DFT results

Crystal & Space group & Method & Calculated band gap [eV] \\
\hline
Na$_3$V$_5$O$_{14}$ & P$\bar{1}$ & r2SCAN+rVV10 & 2.52 \\